DFT results

Q: What does r²SCAN give for CaZnGa2 (Cmcm)?
A: The elastic constant (C11) is 94.4 GPa, the elastic constant (C12) is 42.4 GPa, the elastic constant (C13) is 52.3 GPa, the elastic constant (C22) is 109 GPa, the elastic constant (C23) is 9.0 GPa and the elastic constant (C33) is 123 GPa.

Q: What does r²SCAN give for AgLa6Sn (I4/mmm)?
A: The elastic constant (C11) is 64.2 GPa, the elastic constant (C12) is 23.8 GPa, the elastic constant (C13) is 30.6 GPa, the elastic constant (C33) is 51.9 GPa, the elastic constant (C44) is 20.0 GPa and the elastic constant (C66) is 13.2 GPa.

Q: What does r²SCAN give for MgN4Ta2 (Cmcm)?
A: The elastic constant (C11) is 595 GPa, the elastic constant (C12) is 77.4 GPa, the elastic constant (C13) is 85.9 GPa, the elastic constant (C22) is 415 GPa, the elastic constant (C23) is 148 GPa and the elastic constant (C33) is 350 GPa.

Q: What does r²SCAN+U give for Fe3Ni2O24P6W (R3)?
A: The elastic constant (C11) is 252 GPa, the elastic constant (C12) is 121 GPa, the elastic constant (C13) is 93.0 GPa, the elastic constant (C33) is 199 GPa, the elastic constant (C44) is 50.6 GPa and the elastic constant (C14) is -0.7 GPa.

Q: What does r²SCAN give for Ga3SrY (Cmcm)?
A: The elastic constant (C11) is 92.8 GPa, the elastic constant (C12) is 28.5 GPa, the elastic constant (C13) is 33.0 GPa, the elastic constant (C22) is 125 GPa, the elastic constant (C23) is 39.7 GPa and the elastic constant (C33) is 109 GPa.

Task: estimate the r²SCAN+rVV10 result for C24H28N2O6 (P-1).
Answer: elastic constant (C24) -4.7 GPa, elastic constant (C25) -4.8 GPa, elastic constant (C26) 2.3 GPa, elastic constant (C34) -4.5 GPa, elastic constant (C35) -2.0 GPa and elastic constant (C36) -0.9 GPa

Task: estimate the r²SCAN+rVV10 result for Ta2MoTe6 (C2/m).
Answer: elastic constant (C46) 11.5 GPa

Q: What does r²SCAN+U give for Ba2MnTiO6 (R-3m)?
A: The elastic constant (C11) is 254 GPa, the elastic constant (C12) is 84.1 GPa, the elastic constant (C13) is 70.2 GPa, the elastic constant (C33) is 305 GPa, the elastic constant (C44) is 60.3 GPa and the elastic constant (C14) is 0.9 GPa.

Task: estimate the r²SCAN result for HfNZr3 (Pm-3m).
Answer: elastic constant (C11) 219 GPa, elastic constant (C12) 103 GPa and elastic constant (C44) 93.2 GPa

Q: What does r²SCAN give for AgAlLaMg (F-43m)?
A: The elastic constant (C11) is 82.0 GPa, the elastic constant (C12) is 45.9 GPa and the elastic constant (C44) is 30.1 GPa.

Q: What does r²SCAN give for LiCdPO4 (Pna21)?
A: The elastic constant (C44) is 28.8 GPa, the elastic constant (C55) is 35.5 GPa and the elastic constant (C66) is 38.0 GPa.

Q: What does r²SCAN give for CuLa8Zn2 (C2/m)?
A: The elastic constant (C44) is 20.4 GPa, the elastic constant (C55) is 7.9 GPa, the elastic constant (C66) is 19.1 GPa, the elastic constant (C15) is 0.2 GPa, the elastic constant (C25) is -4.3 GPa and the elastic constant (C35) is -2.7 GPa.

Q: What does r²SCAN give for BeF4Na2 (P2_1/c)?
A: The elastic constant (C44) is 23.2 GPa, the elastic constant (C55) is 20.1 GPa, the elastic constant (C66) is 22.4 GPa, the elastic constant (C15) is -6.1 GPa, the elastic constant (C25) is 4.3 GPa and the elastic constant (C35) is -2.4 GPa.

Task: estimate the r²SCAN result for GaGeLi3O5 (Pna2_1).
Answer: elastic constant (C11) 153 GPa, elastic constant (C12) 58.2 GPa, elastic constant (C13) 51.7 GPa, elastic constant (C22) 134 GPa, elastic constant (C23) 49.1 GPa and elastic constant (C33) 155 GPa

Task: estimate the r²SCAN+rVV10 result for C13H18N2OS (Cc).
Answer: elastic constant (C11) 20.8 GPa, elastic constant (C12) 9.0 GPa, elastic constant (C13) 6.2 GPa, elastic constant (C22) 19.4 GPa, elastic constant (C23) 5.2 GPa and elastic constant (C33) 28.8 GPa

Task: estimate the r²SCAN+rVV10 result for Ag2AuCuO4 (Immm) (remark: elastically unstable).
Answer: elastic constant (C44) -14.3 GPa, elastic constant (C55) 10.4 GPa and elastic constant (C66) -4.3 GPa

Task: estimate the r²SCAN+rVV10 result for In2MgS4 (P-1).
Answer: elastic constant (C45) 0.0 GPa, elastic constant (C46) -3.4 GPa and elastic constant (C56) 0.0 GPa

Task: estimate the r²SCAN result for IrRhY2 (P4/mmm).
Answer: elastic constant (C11) 184 GPa, elastic constant (C12) 87.1 GPa, elastic constant (C13) 111 GPa, elastic constant (C33) 164 GPa, elastic constant (C44) 47.0 GPa and elastic constant (C66) 20.1 GPa

Task: estimate the r²SCAN result for CuMgO4Pd (Imma).
Answer: elastic constant (C11) 249 GPa, elastic constant (C12) 89.4 GPa, elastic constant (C13) 128 GPa, elastic constant (C22) 275 GPa, elastic constant (C23) 131 GPa and elastic constant (C33) 195 GPa

Q: What does r²SCAN give for NdZn2 (Imma)?
A: The elastic constant (C11) is 132 GPa, the elastic constant (C12) is 35.5 GPa, the elastic constant (C13) is 44.0 GPa, the elastic constant (C22) is 95.1 GPa, the elastic constant (C23) is 42.6 GPa and the elastic constant (C33) is 67.1 GPa.

Task: estimate the r²SCAN result for Pt2Si3W (Pmc2_1).
Answer: elastic constant (C11) 338 GPa, elastic constant (C12) 168 GPa, elastic constant (C13) 145 GPa, elastic constant (C22) 371 GPa, elastic constant (C23) 108 GPa and elastic constant (C33) 387 GPa

Task: estimate the r²SCAN result for In5Ti2Zr (I4/mmm).
Answer: elastic constant (C11) 155 GPa, elastic constant (C12) 70.6 GPa, elastic constant (C13) 56.9 GPa, elastic constant (C33) 148 GPa, elastic constant (C44) 63.4 GPa and elastic constant (C66) 67.9 GPa

Q: What does r²SCAN+rVV10 give for C10H10Br4MnN2 (C2/c)?
A: The elastic constant (C44) is 3.3 GPa, the elastic constant (C55) is 22.1 GPa, the elastic constant (C66) is 4.8 GPa, the elastic constant (C15) is 13.5 GPa, the elastic constant (C25) is 1.6 GPa and the elastic constant (C35) is 15.5 GPa.

Q: What does r²SCAN give for hexagonal O3TiZn?
A: The elastic constant (C15) is -6.8 GPa.